DFT results

Crystal  Space group  System  Functional  Result
Rb4Zn6Ga4SnSb12  I-43m  temperature: 600, bands: hse06, carriers: holes, doping: 19  strained cells' stresses (r²SCAN)  longitudinal modulus, as AMSET was given it 48 GPa
ordered K0.5Na0.5SnSb  P3m1  temperature: 300, bands: hse06, carriers: electrons, doping: 19  perturbation theory (r²SCAN)  electronic permittivity, as AMSET was given it 10.8
NaTaW2Si6N12  P-62m  -  r²SCAN  volume 11 Å³/atom
ordered Rb0.5Na0.5AlC2N4  P21212  -  r²SCANh  volume 12 Å³/atom
YTe2  Immm  -  r²SCAN+rVV10  computed band gap 0.0 eV
Ti3Be7Si2  R3m  -  r²SCAN  formation energy -0.3 eV/atom
SmNiB4  Pbam  -  r²SCAN  shear modulus 145 GPa; Young's modulus 349 GPa
Al5BO5  P3  -  r²SCAN  formation energy -2.3 eV/atom